Simulation summary

PBE+D3(BJ) predicts that Fe₄STe₃ (space group Pmm2, no. 25) has a magnetic moment of 0.89 μB per atom.
optB88-vdW+U predicts that LaMnBiO (space group P4/nmm, no. 129) (at 4 gigapascals) has a magnetic moment of 0.00 μB per atom.
HSE06 predicts that Ba3PbMn4O12 (space group P-3m1) (remark: not the ground state) has a magnetic moment of 0.60 μB per atom.
SCAN gives MnFeNi₆ (space group P4/mmm, no. 123) (biaxially strained by +0.5% in the (001) plane) a magnetic moment of 1.36 μB per atom.
LDA predicts that RhCo₁₁ (space group Pmm2, no. 25) (at 15 gigapascals) has a magnetic moment of 1.34 μB per atom.
PBEsol gives B2 MnNi (space group Pm-3m) (-1.2% biaxial strain in the (110) plane) (remark: not the ground state) a magnetic moment of 0.00 μB per atom.
LDA (VWN) gives VPtS2Se2 (space group P-3m1) a magnetic moment of 0.21 μB per atom.
PBEsol gives MnCoPtNi (space group Pmmm) a magnetic moment of 1.09 μB per atom.
LDA gives an atomically thin sheet of FeGaO₂Br₂ a magnetic moment of 0.00 μB per atom.
rSCAN gives an atomically thin sheet of VNbS₄ a magnetic moment of 0.33 μB per atom.
r²SCAN predicts that InVNbO₆ (space group P4₂nm, no. 102) has a magnetic moment of 0.11 μB per atom.
r²SCAN gives LiCoMn₃O₈ (space group R3̄m, no. 166) a magnetic moment of 0.69 μB per atom.
PBE predicts that Fe₅Pt₃ (space group Im3̄m, no. 229) has a magnetic moment of 1.97 μB per atom.
WC gives CoCu (space group P3m1) a magnetic moment of 0.77 μB per atom.
LDA+U gives ZnCr₂O₄ (space group I4₁/amd, no. 141) (biaxially strained by +2.25% in the (001) plane) a magnetic moment of 0.00 μB per atom.
PBEsol+U gives BaMnO₃ (space group P6₃mc, no. 186) (biaxially strained by +1.5% in the (0001) plane) a magnetic moment of 0.60 μB per atom.
PBEsol gives VNbO₄ (space group Cmmm, no. 65) (+1.5% equibiaxial strain in (001), other strain components zero) a magnetic moment of 0.30 μB per atom.
PW91 gives Li₅V₄O₈ (space group F4̄3m, no. 216) (remark: not the ground state) a magnetic moment of 0.52 μB per atom.
PBE predicts that Sr₂MgReO₆ (space group Fm3̄m, no. 225) has a magnetic moment of 0.10 μB per atom.
r²SCAN predicts that BaVGe₃O₉ (space group P6̄c2, no. 188) has a magnetic moment of 0.00 μB per atom.
TPSS predicts that rutile VO₂ (space group P4₂/mnm, no. 136) has a magnetic moment of 0.33 μB per atom.
HSE03 gives ZrVO4 (space group Pmc21) (spins ferromagnetic) a magnetic moment of 0.17 μB per atom.
PBE predicts that LuMn₆Al₆ (space group Immm, no. 71) has a magnetic moment of 0.00 μB per atom.
PBEsol gives MnZn₃ (space group P6₃/mmc, no. 194) (+2% uniaxial strain parallel to [11̄00]) a magnetic moment of 0.74 μB per atom.
LDA gives Re₃Co₃Pt₂ (space group P6̄m2, no. 187) a magnetic moment of 0.27 μB per atom.
PBE gives Ti3V5C4 (space group P3m1) (on the lattice of Ti3Ta5C4) a magnetic moment of 0.20 μB per atom.
PBEsol predicts that Mn₃Fe₃Sn₂ (space group P6̄m2, no. 187) (biaxially strained by +1% in the (0001) plane) has a magnetic moment of 1.39 μB per atom.
LAK gives BiMn₂VO₇ (space group Cm, no. 8) (biaxially strained by +1% in the (001) plane) a magnetic moment of 0.73 μB per atom.
RPBE+U gives Na₂Mn₃TaO₈ (space group R3̄m, no. 166) (remark: not the ground state) a magnetic moment of 0.86 μB per atom.
SCAN gives FeNiB (space group Fmmm, no. 69) a magnetic moment of 0.81 μB per atom.
LDA predicts that Mn₂AuAl (space group Pmmm, no. 47) (biaxially strained by -0.75% in the (001) plane) has a magnetic moment of 1.36 μB per atom.
PBE gives ZrMn₆Ga₂Sn₄ (space group P6/mmm, no. 191) a magnetic moment of 0.00 μB per atom.